Calculations on a shorted capacitor of wurtzite Al0.67Sc0.33N (0001) between Ti-ended TiN(111) electrodes (8 cation planes thick, ordered alloy with zigzag chains of the rarer cation, rock-salt TiN strained to fit the film, abrupt single-domain model, polarized from bottom to top, with one added N atom in the layer of cation plane 7 from the bottom, one per 55 Å², neutral cell, planes counted from the interface that the polarization points away from) with r2SCAN+rVV10 (remark: not checked against measurements; the electrode is strained by up to 5.6%; the defect may be spread over several sites) yield a Fermi-level density of states of cation layer 1 of 0.051 per eV per cation, a Fermi-level density of states of cation layer 2 of 0.0076 per eV per cation, a Fermi-level density of states of cation layer 3 of 0.00083 per eV per cation, a Fermi-level density of states of cation layer 4 of 0.00014 per eV per cation, a Fermi-level density of states of cation layer 5 of 0.00015 per eV per cation and a Fermi-level density of states of cation layer 6 of 0.00088 per eV per cation.